crystal & space group & theory & result \\
\hline
LaSnBi (151) surface & Cmcm & DFT-r2SCAN & work function 3.65 eV \\
ThNbC2 & R-3m & derived from the RPA on the volume (on r2SCAN's orbitals) & density by the RPA 9.94 g/cm³ \\
KInSe$_{2}$ & I-42d & r2SCAN+rVV10 & density 4.11 g/cm³; energy above competing phases 52 meV/atom; cohesive energy 3.30 eV/atom \\
Y2PbTe & I41/amd & r2SCAN+rVV10 & net moment 0.00 μB per atom \\